DFT results

Formula	Symmetry	Method	E_f [eV atom⁻¹]
NiCoSe4	P21/c, no. 14	DFT (PBEsol)	-0.34